Calculated properties

1. wurtzite gallium nitride (P6_3mc), (Mn_Ga–P_N) defect complex, charge 0, spin 2, about C3v symmetry, nucleus: Ga with 4 N at 1.93 to 1.98 Å, 2.86 Å from the atom with the most spin, mean of 3 alike: HSE06 hybrid DFT (remark: the sign means little, as η is near 1) nuclear quadrupole coupling constant (NQCC) of gallium-69 8.37 MHz, asymmetry parameter η 0.94